First-principles data

crystal  system  theory  remark  result
amorphous Ga-Zn oxide (Ga:Zn = 1:5)  O atom (neighbours Ga at 1.92 Å (which has 4 O), Zn at 1.97 Å (4 O), Zn at 2.05 Å (4 O), Zn at 2.13 Å (3 O); 2.51 Å from the defect) at an O vacancy holding one H (charge -1; as H on metal; the missing O was bonded to 1 Ga and 3 Zn; nearest metals Ga at 1.6 Å, Zn at 1.8 Å, Zn at 2.1 Å, Zn at 2.7 Å and Ga at 3.2 Å)  LAK on r2SCAN geometries  such values missed their lab check; a learned potential made the glass; metals trap two of the electrons, and in HSE06 such forms are almost never as stable as charge +1  ¹⁷O NMR quadrupolar coupling parameter C_Q -2.39 MHz; quadrupole asymmetry parameter η 0.66
amorphous multicomponent oxide with In, Ga and Zn cations in a mole ratio of 3:1:1  O atom (bonded to 3 In; 3.07 Å from the defect) at an O vacancy holding one H (charge -1; as H on metal; the missing O was bonded to 2 In and 1 Ga; nearest metals In at 2.0 Å, Ga at 2.2 Å, In at 2.3 Å, In at 3.4 Å and Ga at 3.6 Å)  r²SCAN  such values missed their lab check; a learned potential made the glass; metals trap two of the electrons, and in HSE06 such forms are almost never as stable as charge +1  ¹⁷O NMR quadrupolar coupling parameter C_Q 4.41 MHz; quadrupole asymmetry parameter η 0.21
amorphous multicomponent oxide with In, Ga and Zn cations in a mole ratio of 1:3:6  O atom (bonded to 1 Ga and 2 Zn; 2.95 Å from the defect) at interstitial H (charge -1; as H on metal; nearest metals Ga at 1.6 Å, Ga at 2.0 Å, Ga at 2.9 Å, In at 3.0 Å and Zn at 3.3 Å)  LAK on r2SCAN geometries  such values missed their lab check; a learned potential made the glass; usually not the lowest form at this charge  ¹⁷O NMR quadrupolar coupling parameter C_Q 3.59 MHz
amorphous In-Ga-Zn oxide (In:Ga:Zn = 1:4:1)  O atom (bonded to 3 Ga at 1.86 to 1.94 Å), defect-free, quenched sample 6  r²SCAN  such values missed their lab check; a learned potential made the glass  ¹⁷O NMR quadrupolar coupling parameter C_Q 6.04 MHz; quadrupole asymmetry parameter η 0.38
amorphous multicomponent oxide with In, Ga and Zn cations in a mole ratio of 3:1:2  O atom (bonded to 2 In and 2 Zn; 2.72 Å from the defect) at interstitial H (charge -1; as a hydroxyl; nearest metals Ga at 2.3 Å, Zn at 2.5 Å, In at 2.6 Å, In at 2.8 Å and Zn at 2.8 Å)  r²SCAN  such values missed their lab check; a learned potential made the glass; it may ionize in a larger cell; metals trap two of the electrons, and in HSE06 such forms are almost never as stable as charge +1  ¹⁷O NMR quadrupolar coupling parameter C_Q -2.22 MHz; quadrupole asymmetry parameter η 0.73
amorphous multicomponent oxide with In, Ga and Zn cations in a mole ratio of 2:3:1  O atom (bonded to 3 Ga; 3.87 Å from the defect) at interstitial H (charge -1; as a hydroxyl; nearest metals Ga at 2.3 Å, Zn at 2.5 Å, Zn at 2.8 Å, Ga at 2.9 Å and In at 2.9 Å)  HSE06 on r2SCAN geometries  such values missed their lab check; a learned potential made the glass; it may ionize in a larger cell; metals trap two of the electrons, and in HSE06 such forms are almost never as stable as charge +1  ¹⁷O NMR quadrupolar coupling parameter C_Q 6.13 MHz
non-crystalline In-Ga oxide of metal composition In:Ga = 3:1  O atom (bonded to 1 In and 2 Ga; 2.32 Å from the defect) at interstitial H (charge -1; as H on metal; nearest metals In at 1.8 Å, In at 2.3 Å, Ga at 2.4 Å, Ga at 2.6 Å and Ga at 2.9 Å)  r²SCAN  such values missed their lab check; a learned potential made the glass; it may ionize in a larger cell; usually not the lowest form at this charge  ¹⁷O NMR quadrupolar coupling parameter C_Q 5.73 MHz; quadrupole asymmetry parameter η 0.19
amorphous multicomponent oxide with In, Ga and Zn cations in a mole ratio of 3:2:1  O atom (bonded to 2 In and 1 Ga; 3.62 Å from the defect) at an O vacancy (charge 0; the missing O was bonded to 3 In; nearest metals In at 1.9 Å, In at 1.9 Å, In at 2.5 Å, In at 3.0 Å and Ga at 3.4 Å)  r²SCAN  such values missed their lab check; a learned potential made the glass  ¹⁷O NMR quadrupolar coupling parameter C_Q 5.49 MHz; quadrupole asymmetry parameter η 0.88